Simulation summary

Compound & System & Method & Remark & Minimum Ru–Ru interatomic distance [Å] & Closest Ru···Si contact [Å] & Minimum Si–Si interatomic distance [Å] \\
\hline
amorphous Ru35Si65 & melt-quenched & PBEsol & a learned potential made the glass & 2.74 & 2.22 & 2.25 \\